Computed values

According to transition-state theory on ωB97M-V//r²SCAN+rVV10, H2O adsorbed on a full inhibitor layer of iodoethane (bound by EtI → C2H5* + I*; 1.7 per nm²) on OH-terminated amorphous HfO$_{2}$ (6.7 OH nm⁻²) (1.19 nm² surface unit cell, gas-phase pressure of 10 Pa) (remark: r2SCAN+rVV10 missed its lab check on layers' densities and losses; one patch of a glass that a learned potential made) has a log10 of the equilibrium fractional coverage by the intact molecule, ignoring reactions (250 °C) of -4.6.
According to transition-state theory on rev-vdW-DF2//r²SCAN+rVV10, dicarbonyl(methylcyclopentadienyl)(nitrosyl)molybdenum adsorbed on a full inhibitor layer of butanethiol (bound by BuSH → C4H9S* + ½ H2; 6.1 per nm²) on bare W(110) (1.48 nm² cell, gas at 10 Pa) (remark: not checked against measurements; with estimated vibrations) has a log10 of the equilibrium fractional coverage by the intact molecule, ignoring reactions (250 °C) of -11.2.
According to transition-state theory on optB88-vdW//r²SCAN+rVV10, MoO2Cl2 adsorbed on a full inhibitor layer of aniline (bound by aniline → C6H6N* + ½ H2; 4.0 per nm²) on (0001) face of ruthenium with atomic oxygen adsorbed in one of every four hcp hollows (2×2 periodicity) (1.76 nm² surface unit cell, gas-phase pressure of 10 Pa) (remark: not checked against measurements; with estimated vibrations) has a log10 of the equilibrium fractional coverage by the intact molecule, ignoring reactions (400 °C) of -7.6.
According to transition-state theory on r²SCAN+rVV10, tricarbonyl(cycloheptatriene)molybdenum adsorbed on a full inhibitor layer of acetylacetone (enol) (bound by Hacac → C5H7O2* + ½ H2; 3.4 per nm²) on bare TiN(100) (1.78 nm² cell, gas at 10 Pa) (remark: not checked against measurements; its electronic state is in doubt; with estimated vibrations) has a log10 of the equilibrium fractional coverage by the intact molecule, ignoring reactions (250 °C) of -8.9.
At the transition-state theory on r²SCAN+rVV10 level, bis(ethylcyclopentadienyl)ruthenium adsorbed on a full inhibitor layer of aniline (bound by aniline → C6H6N* + ½ H2; 3.9 per nm²), less one molecule per cell, on clean (100) facet of Cu (1.01 nm² surface unit cell, gas-phase pressure of 10 Pa) (remark: not checked against measurements; crowded by its periodic images; with estimated vibrations) shows a log10 of the equilibrium fractional coverage by the intact molecule, ignoring reactions (250 °C) of -6.0.